DFT results

crystal; symmetry; functional; elastic constant C44 [GPa]
TiRuGe; P4/nmm; PET-MAD-S 1.6 (machine-learned potential); 68.13